Calculated properties

Formula & Case & Method & Remark & Result \\
\hline
β-Ga$_2$O$_3$ & Si-Mg pair (SiGa–MgGa), charge 0, on the Ga site with 6 O at 1.94 to 2.07 Å and the Ga site with 4 O at 1.84 to 1.87 Å & r²SCAN & - & Bader charge of O (one atom 0.8 Å from the defect's centre) -1.52 e; Bader charge of O (one atom 2.2 Å from the defect's centre, the lower in value of 2 sorts there) -1.48 e; Bader charge of O (one atom 2.2 Å from the defect's centre, the higher in value of 2 sorts there) -1.35 e; Bader charge of O (one atom 2.3 Å from the defect's centre) -1.34 e; Bader charge of Ga (one atom 2.7 Å from the defect's centre, the lower in value of 2 sorts there) 1.92 e; Bader charge of Ga (one atom 2.7 Å from the defect's centre, the higher in value of 2 sorts there) 1.99 e \\
clean GaN(10$\bar{1}$0) & surface Ga atom (bonded to 3 N, and to C of the adsorbate; 0.2 Å above the adsorbate-free surface's top heavy atom) beside reacted Pt(MeCp)Me3 (split into C8H13Pt (on Ga and N) and CH3 (on Ga)), coverage 1.01 per nm² & PBEsol ΔSCF on r2SCAN+rVV10 geometries & its lab check passed, but had no case like this; its calibration, in a metal, may not carry over; other products may be lower & core-level Ga 2p3/2 binding energy (from the vacuum level of the adsorbate-free surface, calibrated to one measured line) 1121.43 eV \\